Simulation summary

Compound & Case & Theory & Remark & Initial-state In 1s core-level binding energy shift relative to the In average in the defect-free film [eV] & In 1s binding energy shift in the initial-state approximation, relative to the same atom without the defect [eV] \\
\hline
amorphous InGaZnO4 of low density (4.75 g/cm³) & In atom (bonded to 4 O; to 5 O without the defect; 2.37 Å from the defect) at an O vacancy holding one H (charge +1; as H on metal; the missing O was bonded to 2 In and 1 Ga; nearest metals Ga at 1.7 Å, In at 2.0 Å, In at 2.4 Å, Ga at 3.3 Å and Zn at 3.8 Å) & r2SCAN meta-GGA & not checked against measurements; a learned potential made the glass; without the cell's charged background, about 0.2 eV higher per unit of positive charge; with the core hole its sign may differ & 0.69 & 0.82 \\